Simulation summary

At the r2SCAN level, orthorhombic SrCaSn intermetallic (Pnma) (at 600 K) shows a cubic-to-harmonic force ratio in percent at classical thermal displacements of 26, a percentage of the inverse lifetime of heat-carrying phonons due to four-phonon collisions of 19 and a Wigner coherence term as a percentage of total κ_L of 14.

At the r2SCAN level, orthorhombic CuKPO₄ (Cmce) (at 600 K) shows a cubic-to-harmonic force ratio in percent at classical thermal displacements of 22, a percentage of the inverse lifetime of heat-carrying phonons due to four-phonon collisions of 29 and a Wigner coherence term as a percentage of total κ_L of 35.